Computed values

Crystal & Symmetry & System & Theory & Minimum N-Ru distance [angstrom] \\
\hline
Ru & P63/mmc, No. 194 & substitutional-interstitial Ti-N pair (Ti on the Ru site), 96-site cell, d_pair = 3.36 Å, 3 host neighbors in common, CN(N–Ru) = 6 & r2SCAN & 2.00 \\